First-principles data

Sc$_2$SnN (scandium tin nitride) [R$\bar{3}$m, No. 166] by r2SCAN+D3(BJ)-ATM → volume 16.8 Å³/atom
RuAuZn2 [Fm-3m] by PBEsol → volume 14.0 Å³/atom
Sr$_2$Ca$_2$SbBiO [I4mm, No. 107] by PBEsol → volume 27.4 Å³/atom
SnMg$_4$GeO$_8$ [P3m1, No. 156] by SCAN+rVV10 → volume 11.3 Å³/atom